Computed values

We ran RPBE on rescaled rev-vdW-DF2 geometries on Si-terminated hexagonal MoSi2(10-11) with subsurface interstitial N (the most weakly bound atom of an adsorbed layer of 5.6 N atoms/nm² (4 per cell), with the others left on the surface, most stable site 2.15 to 4.3 Å deep) (remark: the same calculation in rev-vdW-DF2 missed its lab check on pure metals; the layer reconstructs the surface, and other reconstructions may be lower; reference state: metastable, as a structure with another adatom moved lies lower) and found that its ΔE relative to on-surface N is 2.25 eV.